{"compound": "TiPt3Si6", "space_group": "P3m1", "method": "PBEsol", "lowest zone-center optical phonon frequency (negative if imaginary) [cm-1]": 33.59}
{"compound": "Ti2Se3", "space_group": "R-3c, no. 167", "method": "MACE-MPA-0 (machine-learned potential)", "lowest zone-center optical phonon frequency (negative if imaginary) [cm-1]": 60.54}
{"compound": "WInO4", "space_group": "P21/c", "method": "PBEsol", "lowest zone-center optical phonon frequency (negative if imaginary) [cm-1]": 81.59}
{"compound": "TiTa4Mn5", "space_group": "P4/mmm, no. 123", "method": "PBEsol", "lowest zone-center optical phonon frequency (negative if imaginary) [cm-1]": 49.15}
{"compound": "Al3BP3As", "space_group": "Pmm2, no. 25", "method": "PBEsol", "lowest zone-center optical phonon frequency (negative if imaginary) [cm-1]": 57.75}
{"compound": "BaSr2RhO5", "space_group": "Immm, no. 71", "method": "PBEsol", "remark": "doubtful", "lowest zone-center optical phonon frequency (negative if imaginary) [cm-1]": 50.86}
{"compound": "CaCoGa4", "space_group": "Pmma, no. 51", "method": "PBEsol", "lowest zone-center optical phonon frequency (negative if imaginary) [cm-1]": 74.75}
{"compound": "PdNi3", "space_group": "R-3m, no. 166", "method": "r2SCAN", "lowest zone-center optical phonon frequency (negative if imaginary) [cm-1]": 79.10}
{"compound": "Sc5As4Se", "space_group": "Immm, no. 71", "method": "PBEsol", "lowest zone-center optical phonon frequency (negative if imaginary) [cm-1]": 84.83}
{"compound": "CrPdAs", "space_group": "Pnma, no. 62", "method": "MACE-MPA-0 (machine-learned potential)", "lowest zone-center optical phonon frequency (negative if imaginary) [cm-1]": 37.25}
{"compound": "PtPd3Au2", "space_group": "P4/mmm, no. 123", "method": "EAM (force field)", "lowest zone-center optical phonon frequency (negative if imaginary) [cm-1]": 49.54}
{"compound": "LaNi4Zn2", "space_group": "I4/mmm, no. 139", "method": "PBEsol", "lowest zone-center optical phonon frequency (negative if imaginary) [cm-1]": 94.32}
{"compound": "La4AgZn2Al", "space_group": "R-3m, no. 166", "method": "PBEsol", "lowest zone-center optical phonon frequency (negative if imaginary) [cm-1]": 54.54}
{"compound": "ordered Sn0.4Ge0.6Se0.4Te0.6", "space_group": "R3m, no. 160", "method": "MACE-MPA-0 (machine-learned potential)", "lowest zone-center optical phonon frequency (negative if imaginary) [cm-1]": 27.37}
{"compound": "Ag3Cu7", "space_group": "P4mm", "method": "PBEsol", "lowest zone-center optical phonon frequency (negative if imaginary) [cm-1]": 51.38}
{"compound": "PtAu4Ag4", "space_group": "I4/mmm, no. 139", "method": "PBEsol", "lowest zone-center optical phonon frequency (negative if imaginary) [cm-1]": 79.19}
{"compound": "ScPd3Au3", "space_group": "R-3, no. 148", "method": "PET-MAD-S 1.6 (machine-learned potential)", "lowest zone-center optical phonon frequency (negative if imaginary) [cm-1]": 63.65}
{"compound": "Cr5Al", "space_group": "Cmmm, no. 65", "method": "SevenNet-l3i5 (machine-learned potential)", "lowest zone-center optical phonon frequency (negative if imaginary) [cm-1]": 88.13}
{"compound": "PbZnSeTe", "space_group": "P3m1", "method": "PET-OMat-S+D3(BJ) (machine-learned potential)", "lowest zone-center optical phonon frequency (negative if imaginary) [cm-1]": 14.36}
{"compound": "Ta3Se4", "space_group": "P63/m, no. 176", "method": "PBEsol", "lowest zone-center optical phonon frequency (negative if imaginary) [cm-1]": 59.48}
{"compound": "NbIrCuAl", "space_group": "F-43m, no. 216", "method": "PBEsol", "lowest zone-center optical phonon frequency (negative if imaginary) [cm-1]": 98.13}
{"compound": "LaCr2P2", "space_group": "I4/mmm, no. 139", "method": "PET-OMat-S (machine-learned potential)", "lowest zone-center optical phonon frequency (negative if imaginary) [cm-1]": 114.4}
{"compound": "MnCu3Al4", "space_group": "P4/mmm", "method": "SevenNet-l3i5 (machine-learned potential)", "lowest zone-center optical phonon frequency (negative if imaginary) [cm-1]": 62.27}
{"compound": "Sc4Ag2CuAl", "space_group": "R-3m, no. 166", "method": "PBEsol", "lowest zone-center optical phonon frequency (negative if imaginary) [cm-1]": 62.56}
{"compound": "Rb3TaSe2Po2", "space_group": "Fmm2, no. 42", "method": "PBEsol", "lowest zone-center optical phonon frequency (negative if imaginary) [cm-1]": 32.71}
{"compound": "La8Ag2Al", "space_group": "C2/m, no. 12", "method": "PBEsol", "lowest zone-center optical phonon frequency (negative if imaginary) [cm-1]": 27.80}
{"compound": "Fe5Co6Al", "space_group": "Immm, no. 71", "method": "PET-OMat-S (machine-learned potential)", "lowest zone-center optical phonon frequency (negative if imaginary) [cm-1]": 122.4}
{"compound": "GaAlSSe2", "space_group": "Cc", "method": "PBEsol", "lowest zone-center optical phonon frequency (negative if imaginary) [cm-1]": 62.10}
{"compound": "Ti5WCo4", "space_group": "P4/mmm, no. 123", "method": "PBEsol", "lowest zone-center optical phonon frequency (negative if imaginary) [cm-1]": 56.04}
{"compound": "RbMgRhCl6", "space_group": "P312, no. 149", "method": "PBEsol", "lowest zone-center optical phonon frequency (negative if imaginary) [cm-1]": 55.94}
{"compound": "LaIrGa3", "space_group": "I4mm, no. 107", "method": "PET-OMat-S (machine-learned potential)", "lowest zone-center optical phonon frequency (negative if imaginary) [cm-1]": 51.84}
{"compound": "Zr3IrNi2Zn3", "space_group": "P-62m, no. 189", "method": "SevenNet-l3i5 (machine-learned potential)", "lowest zone-center optical phonon frequency (negative if imaginary) [cm-1]": 77.58}